{"formula": "YZr₂Ni₉", "sg": "P4/mmm", "case": "neutral Y vacancy (V(Y)), 48-site supercell", "xc": "LDA (VWN)", "net magnetic moment of the simulation cell (spin only) [Bohr magnetons]": 0.000, "largest atomic spin magnetic moment [Bohr magnetons]": 0.000}
{"formula": "MgHfNi₂Bi₂ (110)", "sg": "I4̄2d", "case": "8.7-Å-thick slab", "xc": "HISS", "remark": "doubtful: it includes the strain energy of another functional's geometry", "surface energy [J m-2]": 1.28}
{"formula": "Sr₃MgAl₈", "sg": "R3m", "case": "neutral Mg vacancy (V(Mg)), supercell size: 48 atoms, reference: pure elements", "xc": "TM", "remark": "doubtful: it includes the strain energy of another functional's geometry", "ΔEf [eV]": 1.02}
{"formula": "A15 Mo₃Si", "case": "Na at the Mo position (Na(Mo)), sublattice concentration 1/24", "xc": "HSE06", "electronic density of states near the Fermi level (within about 0.4 eV) [states/eV per atom]": 0.380}